Computed values

| Compound | Space group | System | Functional | Lattice parameter a [Å] | Lattice parameter c [Å] | Volumetric mass density [g/cm3] | Average nearest-neighbor distance [Å] | Shortest bond length from Sb to its first coordination sphere [Å] | Longest Sb bond length in the first coordination shell [Å] |
|---|---|---|---|---|---|---|---|---|---|
| ordered InP0.5Sb0.5 | R3m, no. 160 | under 3 GPa pressure | r²SCAN | 4.326 | 21.34 | 5.508 | 2.591 | 2.724 | 2.782 |